Compound	Space group	Method	Result
ordered Hf0.5Zr0.5Si2	#38	DFT-r2SCAN	states at Fermi level with spin-orbit coupling 0.22 per eV per atom; cohesive energy with spin-orbit coupling 5.64 eV/atom
TlAg2RhF8	#10	DFT-r2SCAN	field gradient Vzz (Tl) 31.4 ×10²¹ V/m²; field gradient's asymmetry (Tl) 0.69; field gradient Vzz (Ag) -4.46 ×10²¹ V/m²; field gradient's asymmetry (Ag) 0.88; field gradient Vzz (Rh) -10.5 ×10²¹ V/m²; field gradient's asymmetry (Rh) 0.40
CaAgO2	#12	DFT-HSE06	calculated least direct gap 0.86 eV; calculated band gap with spin-orbit coupling 0.58 eV; calculated least direct gap with spin-orbit coupling 0.86 eV
ordered Zr2.5Ti0.5Zn2	#123	DFT-r2SCAN	plasma frequency 2.24 eV; rms Fermi velocity 2.48 ×10⁵ m/s; resistivity times mean free path 26.3 ×10⁻¹⁶ Ω m²; lowest plasma frequency 1.83 eV; highest plasma frequency 2.42 eV; resistivity times mean free path along best axis 22.7 ×10⁻¹⁶ Ω m²
Sc2RhAg	Fm-3m	DFT-r2SCAN	unscreened plasma energy of free electrons 5.43 eV; lowest plasmon 12.11 eV; plasmonic quality −ε1/ε2 at 633 nm 0.23; sunlight absorbed by an opaque piece 41 %; daylight through a 10 nm film 47 %; mean interband ε2 from 800 to 2500 nm 24
C15H14N2O5W	#4	r²SCAN+rVV10	electrons per atom (filled shells, N 2p) 3.4; band centre from the valence band top (filled shells, N 2p) -4.42 eV; electrons per atom (filled shells, H 1s) 0.7; band centre from the valence band top (filled shells, H 1s) -5.42 eV; electrons per atom (filled shells, W 5d) 5.1; band centre from the valence band top (filled shells, W 5d) -2.22 eV
Sc6MgHf2	#187	DFT-r2SCAN	magnetic moment 0.0 μB per atom
Sr(HSeO3)2	P-1	r²SCAN+rVV10	electrons per atom (filled shells, H 1s) 0.3; band centre from the valence band top (filled shells, H 1s) -6.62 eV; electrons per atom (filled shells, Se 4p) 2.2; band centre from the valence band top (filled shells, Se 4p) -4.74 eV; electrons per atom (filled shells, O 2p) 4.9; band centre from the valence band top (filled shells, O 2p) -2.61 eV
CdAl2Te3Se	P1	r²SCAN+rVV10	band centre from the valence band top (filled shells, Te 5p) -1.91 eV; electrons per atom (filled shells, Se 4p) 4.7; band centre from the valence band top (filled shells, Se 4p) -2.54 eV
K4CdBr6	#167	r²SCAN+rVV10	mean Bader basin volume (K) 21.7 Å³; mean Bader basin volume (Cd) 16.8 Å³; mean Bader basin volume (Br) 40.6 Å³
NaBi(CO3)2	Pmc21	DFT-HSE06	calculated band gap 5.5 eV
Li5AmO5	#12	DFT-r2SCAN	calculated least direct gap 1.42 eV; calculated band gap with spin-orbit coupling 1.31 eV